formula; space group; case; functional; E_SS − E_V (filled surface states) [eV]; isotropic surface stress f (tensile positive) [N/m]
ThGeO4; I41/amd; (100) surface, ending in O over ThGeO2; r²SCAN; 0.30; 1.4
BaYAgSe2S (0 1 1) surface; Cmcm, #63; outermost layer Ag, subsurface Se; r2SCAN+rVV10; 0.29; 0.7